First-principles data

1. TiNaAgO3 (space group C2/c, monoclinic): PBEsol average distance between Ag and its 4 nearest neighbours 2.646 Å
2. GaIn2Sc3N6 (space group R3, rhombohedral): PBE density ρ 4.958 g/cm³, ⟨d_NN⟩ 2.064 Å, a-axis length 6.076 Å, unit-cell edge length c 16.29 Å, average distance between In and its 4 nearest neighbours 2.191 Å, average distance between Ga and its 4 nearest neighbours 1.994 Å
3. (11-20)-oriented InGaAsBi surface (space group R3m, rhombohedral), 13.2 Å film: PBEsol E_surf 0.45 J/m2
4. HfZrO4 (space group Pmmn): GLLB-SC calculated electronic band gap 7.37 eV